According to PBE, cubic perovskite barium ruthenium trioxide has an average DOS within approximately ±0.2 eV of the Fermi level of 0.433 states/eV per atom, a spin polarization ratio near the Fermi energy of -7.32 % and a maximum atom-resolved spin moment of 1.186 Bohr magnetons. According to PET-OMat-S+D3(BJ) (machine-learned potential), orthorhombic BrCl2Cs3 [No. 71] (remark: without LO-TO splitting) has a highest-frequency Γ mode without LO–TO splitting of 115 cm-1. According to PBE, orthorhombic O5STi [No. 62] (remark: doubtful) has an effective mass of electrons of 1.04 mₑ. At the LDA level, Ga2AlN3 [I-4m2] shows a hole conductivity effective mass (directional harmonic mean) of 0.493 mₑ, a Voigt–Reuss–Hill shear modulus of 115.1 GPa, a VRH Young's modulus of 289.7 GPa, a C11 of 390.5 GPa and a C12 of 56.41 GPa.